[r2SCAN meta-GGA] amorphous In-Ga-Zn oxide (In:Ga:Zn = 5:1:3), O atom (bonded to 4 In; 3.54 Å from the defect) at an O vacancy holding one H (charge -1; as H on metal; the missing O was bonded to 2 In and 2 Zn; nearest metals In at 1.6 Å, In at 2.0 Å, Zn at 2.1 Å, Zn at 3.2 Å and Zn at 3.5 Å) (remark: such values missed their lab check; a learned potential made the glass; metals trap two of the electrons, and in HSE06 such forms are almost never as stable as charge +1; the sign means little, as η is near 1): NQCC C_Q for ¹⁷O = -2.61 MHz, asymmetry parameter η of the electric field gradient tensor = 0.95
[HSE06-D3(BJ)//r²SCAN+rVV10] Si0.5Ge0.5(100)-(2×1), with one H on each dimer atom, etch step Cl2(g) → Cl (on a further Ge) + Cl (on a further Si), with the surface's Si-Ge parted (the first reaction of Cl2 near the Ge-Si back bond of (*Ge)(*Si)(*SiH)GeH), at a site with one Ge that starts bonded to H at 1.54, Si at 2.40, Si at 2.46 and Ge at 2.44 Å, 1.22 nm² cell (remark: its k-points omit Γ, so the gap may be too wide; one random arrangement of the alloy): computed thin-slab bandgap (before the etch step, surface states included) = 2.07 eV, energy of the highest occupied state of the initial slab, referenced to vacuum = -5.24 eV, energy of the lowest unoccupied state of the initial slab, referenced to vacuum = -3.17 eV, computed energy gap E_g of the thin slab with its surface states at the transition state = 1.27 eV, computed gap between the highest occupied and lowest unoccupied levels of the thin slab with adsorbed products, including surface states = 2.09 eV
[r2SCAN meta-GGA] Bi in the Σ5 (001) twist grain boundary of BCC Mo, one solute atom per 0.99 nm² (remark: only its sign was checked against measurements): Rice-Wang strengthening energy per solute atom (positive = strengthening, negative = embrittling), solute in its most stable site on either fracture surface = -3.63 eV, ΔW_sep (solute at its lowest-energy fracture-surface site) = -0.59 J/m^2
[HSE06 ΔSCF on r²SCAN+rVV10 geometries] bare Si(100), with buckled dimers (p(2×2)), C atom (in C12H29N3Ta; bonded to 3 H and C; 4.4 Å above the adsorbate-free surface's top heavy atom; one of 5 alike) of reacted Ta(NtBu)(NEt2)3 (split into C12H29N3Ta (on Si) and C4H10N (on Si)), coverage 0.42 per nm² (remark: not checked against measurements; other products may be lower): core-level C 1s binding-energy shift (relative to C bonded to 3 H and C in gaseous Ta(NtBu)(NEt2)3, a weighted mean over 9 such atoms) = 0.68 eV
[r2SCAN meta-GGA] cubic AlAs, beryllium–silicon defect pair (Be_Al–Si_Al), charge 0 (remark: such values missed their lab check, which had only other elements; one k-point can split like atoms by about 0.3 eV): initial-state E_B(defective) − E_B(pristine) for Al 2p, averaged over 4 atoms 3.4 Å from the defect center = 0.01 eV, initial-state E_B(defective) − E_B(pristine) for Al 2p, averaged over 2 atoms 5.2 Å from the defect center = -0.14 eV, Al 2p initial-state CLS (binding-energy scale, perfect-crystal reference) of one atom at a distance of 5.9 Å from the defect centre = -0.12 eV, Al 2p initial-state CLS (binding-energy scale, perfect-crystal reference) of one atom at a distance of 6.0 Å from the defect centre = 0.16 eV
[LAK on r²SCAN geometries] a-InGaZnO (In:Ga:Zn = 1:1:2), Ga atom (bonded to 4 O; 4.00 Å from the defect) at an O vacancy holding two H (charge 0; as two H on metals; the missing O was bonded to 2 In and 2 Zn; nearest metals Zn at 1.8 Å, In at 2.2 Å, In at 2.4 Å, Zn at 2.6 Å and Ga at 3.3 Å) (remark: such values missed their lab check; a learned potential made the glass): C_Q(⁷¹Ga) = 15.4 MHz
[r²SCAN molecular dynamics] adsorbate-free monoclinic ZrO2(-111), recoil ejection of O from the surface, kick 50° from the outward normal at a random open azimuth to the O atom, which has 2 O-Zr bonds to the surface and is outermost, 1.33 nm² cell at 0 K, one trajectory after a recoil of 16.78 eV: restoring force F acting on the recoiling O atom at 5.82 fs = 1.35 eV/Å, restoring force F acting on the recoiling O atom at 12.09 fs = 4.44 eV/Å, restoring force F acting on the recoiling O atom at 18.98 fs = 3.08 eV/Å, restoring force F acting on the recoiling O atom at 28.28 fs = 1.89 eV/Å, restoring force F acting on the recoiling O atom at 40.44 fs = 0.73 eV/Å, restoring force F acting on the recoiling O atom at 54.45 fs = 0.26 eV/Å
[BEEF-vdW on rev-vdW-DF2 geometries] bare Ir(111) surface, ordered monolayer of the amine C10H6F17N (R-NH2 → RNH2*, R = 1H,1H,2H,2H-perfluorodecyl) (remark: this kind of calculation missed its lab check): grafting density σ with minimum energy per molecule (σ = 2.24, 2.62 or 3.14) = 2.24 molecules/nm²
[RPBE//rev-vdW-DF2] elementary step CH3CH2CH2C* + * → CH3CH2CHC* + H* on Rh(100) (remark: not checked against measurements): ΔE_rxn (species adsorbed separately) = 0.12 eV
[RPBE on rescaled r²SCAN geometries] Ru [P63/mmc], defect pair of titanium and off-center chlorine, each replacing one ruthenium atom,, 96-site supercell, 2.29 Å apart, on lattice sites 2.71 Å apart, sharing 4 host neighbours, Cl beside 6 Ru (remark: the same calculation in r2SCAN missed its lab check on indium's pairs in Cu and Ag; may include binding to the vacancy beside Cl): E_bind (> 0 attractive, < 0 repulsive) = 0.245 eV
[r2SCAN meta-GGA] OsSi [Pm-3m], suspended (111)-oriented film, 2.97 nm in thickness,, 35 atomic layers, both faces Si-terminated, 300 K, current along [10-1], by projection on atomic spheres: ballistic conductance projected onto layer 13 from the top (Si), normalised to the total = 1.1 %, ballistic conductance projected onto layer 14 from the top (Os), normalised to the total = 3.5 %, ballistic conductance projected onto layer 15 from the top (Si), normalised to the total = 1.1 %, ballistic conductance projected onto layer 16 from the top (Os), normalised to the total = 3.6 %, ballistic conductance projected onto layer 17 from the top (Si), normalised to the total = 1.1 %, ballistic conductance projected onto layer 18 from the top (Os), normalised to the total = 3.7 %
[HSE06 hybrid DFT] InGaZnO4 [P2/m], nitrogen interstitial (N_i), Ga and Zn ordered in rows, charge 0, spin 1/2, about Cs symmetry, nucleus: Zn with 4 O at 1.96 to 1.99 Å, 3.22 Å from the atom with the most spin, mean of 2 alike: quadrupole coupling constant of ⁶⁷Zn = 9.89 MHz, η_Q = 0.41, atomic spin population (Voronoi partitioning) = 0.001 electrons, integrated d spin density inside the atomic PAW sphere = 0.001 electrons